Computed values

Compound; Space group; Functional; EPC constant λ at a p-type doping level of 0.1 holes/atom (r2SCAN); Allen–Dynes log-average phonon frequency (0.1 holes/atom, r2SCAN) [meV]; T_c (anisotropic, r2SCAN, 0.1 holes/atom) [K]; r2SCAN superconducting transition temperature at a doping of 0.1 holes per atom [K]
Ag2GaAlSe4; I-4, No. 82; r2SCAN meta-GGA; 0.39; 9.2; 0.3; 0.3